La$_2$MgGa$_7$ [No. 115], (112) facet, terminated by 2 Ga over La$_2$MgGa$_3$
functional: r²SCAN
outer atoms move out from slab middle (Ga): -0.02 Å

CsNH2SO3 [P21/c], (10-2) surface, ending in half a plane of H over N, half a plane of H and O
functional: r²SCAN
outer atoms move out from slab middle (H): -0.01 Å

HgCd$_2$O$_3$ [No. 166], (10$\bar{1}$1) facet, terminated by half a layer of O over Cd
functional: r²SCAN
outer atoms move out from slab middle (O): -0.31 Å

YScTe$_3$ [No. 11], (001) facet, terminated by Te over Y
functional: r2SCAN+rVV10
outer atoms move out from slab middle (Te): 0.10 Å

BaAgSF [P4/nmm], (100) surface, ending in BaAgSF over BaAgSF
functional: r²SCAN
outer atoms move out from slab middle (Ba): -0.15 Å
outer atoms move out from slab middle (F): 0.13 Å
outer atoms move out from slab middle (S): 0.01 Å
outer atoms move out from slab middle (Ag): -0.36 Å

BiScSe3 [P21/m], (10-2) surface, ending in Se over BiSe, Sc and Se
functional: r2SCAN+rVV10
outer atoms move out from slab middle (Se): 0.27 Å

BaGe$_7$P$_{12}$ [No. 148], (11$\bar{2}$0) facet, terminated by half a layer of BaGe over P
functional: r²SCAN
outer atoms move out from slab middle (Ge): 0.01 Å
outer atoms move out from slab middle (Ba): -0.65 Å

LaPdIn [P-62m], (10-10) surface, ending in La over Pd
functional: r²SCAN
outer atoms move out from slab middle (La): -0.23 Å

CdI2-type VI2 [P-3m1], (01-13) surface, ending in I over V
functional: r2SCAN+U+rVV10
outer atoms move out from slab middle (I): -0.01 Å

SrIrO4 [C2/c], (111) surface, ending in O over O and O
functional: r²SCAN
outer atoms move out from slab middle (O): -0.12 Å

Sn$_2$IF$_3$ [No. 63], (100) facet, terminated by half a layer of Sn$_2$IF$_3$ over Sn$_2$IF$_3$
functional: r²SCAN
outer atoms move out from slab middle (I): 0.10 Å
outer atoms move out from slab middle (F): 0.03 Å
outer atoms move out from slab middle (Sn): -0.27 Å

indium titanate [No. 62], (101) facet, terminated by TiO$_2$ over InO
functional: r²SCAN
outer atoms move out from slab middle (Ti): -0.08 Å

Sc$_4$SiSe$_3$ [No. 139], (100) facet, terminated by Sc$_4$SiSe$_3$ over Sc$_4$SiSe$_3$
functional: r²SCAN
outer atoms move out from slab middle (Si): 0.13 Å
outer atoms move out from slab middle (Se): 0.14 Å

Sc$_3$Te [No. 63], (021) facet, terminated by Sc over ScTe
functional: r²SCAN
outer atoms move out from slab middle (Sc): -0.31 Å

rock-salt tin selenide, (100) facet, terminated by SnSe over SnSe
functional: r2SCAN+rVV10
outer atoms move out from slab middle (Sn): -0.10 Å
outer atoms move out from slab middle (Se): -0.11 Å

LuZn$_2$ [No. 74], (001) facet, terminated by 2 Zn over Lu
functional: r²SCAN
outer atoms move out from slab middle (Zn): -0.08 Å

Ni$_4$Ge$_3$Si [No. 11], (10$\bar{1}$) facet, terminated by Ge over Ni
functional: r²SCAN
outer atoms move out from slab middle (Ge): -0.12 Å

Ti$_3$Te$_5$ [No. 2], (01$\bar{1}$) facet, terminated by half a layer of Ti over 5 Te, Ti and 3 Ti
functional: r2SCAN+rVV10
outer atoms move out from slab middle (Ti): -0.41 Å

gadolinium oxyfluoride [No. 166], (0001) facet, terminated by F over Gd
functional: r²SCAN
outer atoms move out from slab middle (F): -0.02 Å

C10H13O11Pr [P-1], (111) surface, ending in H over H2O
functional: r2SCAN+rVV10
outer atoms move out from slab middle (H): -0.01 Å

Mn$_3$NiIr$_4$ [No. 47], (112) facet, terminated by Mn$_3$NiIr$_4$ over Mn$_3$NiIr$_4$
functional: r²SCAN
outer atoms move out from slab middle (Ir): -0.07 Å
outer atoms move out from slab middle (Mn): 0.07 Å
outer atoms move out from slab middle (Ni): -0.07 Å

SrAu$_2$Ga$_2$ [No. 129], (100) facet, terminated by SrAu$_2$Ga$_2$ over SrAu$_2$Ga$_2$
functional: r²SCAN
outer atoms move out from slab middle (Sr): -0.08 Å
outer atoms move out from slab middle (Au): -0.13 Å

Ba$_2$Pt$_3$O$_8$ [No. 12], (100) facet, terminated by Ba over 3 O
functional: r²SCAN
remark: The ionisation energy lies outside the usual range, so it may be wrong
outer atoms move out from slab middle (Ba): -0.28 Å

YAgSb$_2$ [No. 129], (100) facet, terminated by YAgSb$_2$ over YAgSb$_2$
functional: r²SCAN
outer atoms move out from slab middle (Y): -0.38 Å
outer atoms move out from slab middle (Ag): -0.34 Å
outer atoms move out from slab middle (Sb): 0.21 Å